Au2Cu2O4PbSn (space group C2, no. 5) / HISS+SOC / theoretical smallest direct gap: 2.076 eV / hole mass (harmonic mean over directions): 0.638 m_e